DFT results

Compound & Space group & Theory & Remark & Result \\
\hline
tetragonal Mg$_4$ScAg & #123 & MACE-MPA-0 (machine-learned potential) & - & elastic constant C44 40.64 GPa; Poisson's ratio (Hill average) 0.305; longitudinal speed of sound in a polycrystal 4.837 km/s; transverse speed of sound in a polycrystal 2.560 km/s; elastic Debye temperature 305.9 K \\
cubic Mg$_2$PtAg & #225 & DFT-r2SCAN & - & formation energy -0.58 eV/atom \\
monoclinic Cu$_2$CdGeS$_2$Se$_2$ & #5 & DFT-r2SCAN & - & hole mass (harmonic mean over directions) 0.274 m_e \\
TaCuAl & Imma & DFT (LDA) & doubtful: it includes the strain energy of another functional's geometry & formation energy -0.27 eV/atom \\
tetragonal Zr$_2$Rh$_2$AsP & #115 & DFT-r2SCAN & - & static dielectric constant 21.1 \\
monoclinic CaGa$_2$SiP$_3$N & #8 & DFT-r2SCAN & - & highest zone-centre vibration of the computed cell 804.7 cm⁻¹ \\
hexagonal Ti$_6$NiAs$_2$ & #189 & r2SCAN+SOC & - & density of states within about 0.2 eV of the Fermi level 0.749 states/eV per atom \\
tetragonal Hf$_5$Cd & #123 & TM & - & volume 21.5 Å³/atom \\